r2SCAN + SOC run on Ba3Te4O11 (space group P-1), electrons finished: peak relaxation-time-normalized power factor at 900 K = 5.1 ×10¹⁰ W/(m K² s)
HSE06 + SOC run on Sr3(BO3)As (space group P63/mmc), electrons finished: peak τ-scaled power factor σS²/τ at 600 K under the constraint abs(S) ≥ 100 μV K⁻¹ = 13 ×10¹⁰ W/(m K² s)
HSE06 + SOC run on AgPS4Zn (space group Pna21, orthorhombic), n-type carriers finished: peak τ-scaled power factor σS²/τ at 300 K under the constraint abs(S) ≥ 100 μV K⁻¹ = 11 ×10¹⁰ W/(m K² s)
HSE06 + SOC run on cubic perovskite CsF3Yb, hole carriers (remark: The holes are so heavy that they may hop rather than move in bands, which the calculation assumes) finished: peak relaxation-time-normalized power factor at 300 K = 5.5 ×10¹⁰ W/(m K² s), peak relaxation-time-normalized power factor at 600 K = 3.7 ×10¹⁰ W/(m K² s), peak relaxation-time-normalized power factor at 900 K = 2.6 ×10¹⁰ W/(m K² s)
HSE06 + SOC run on BiO4Te (space group Cc, monoclinic), n-type carriers finished: peak τ-scaled power factor σS²/τ at 300 K under the constraint abs(S) ≥ 100 μV K⁻¹ = 12 ×10¹⁰ W/(m K² s)
HSE06 + SOC run on WMoS4 (space group P-6m2), holes finished: peak relaxation-time-normalized power factor at 300 K = 3.4 ×10¹⁰ W/(m K² s), peak relaxation-time-normalized power factor at 600 K = 9.8 ×10¹⁰ W/(m K² s), peak relaxation-time-normalized power factor at 900 K = 21 ×10¹⁰ W/(m K² s)
hybrid DFT (HSE06) run on antiperovskite AlCSm3, n-type carriers finished: peak relaxation-time-normalized power factor at 300 K = 8.5 ×10¹⁰ W/(m K² s), peak relaxation-time-normalized power factor at 600 K = 19 ×10¹⁰ W/(m K² s), peak relaxation-time-normalized power factor at 900 K = 23 ×10¹⁰ W/(m K² s)
HSE06 + SOC run on F12Sb2Sr (space group P-1, triclinic), hole carriers (remark: The holes are so heavy that they may hop rather than move in bands, which the calculation assumes) finished: peak relaxation-time-normalized power factor at 900 K = 7.8 ×10¹⁰ W/(m K² s)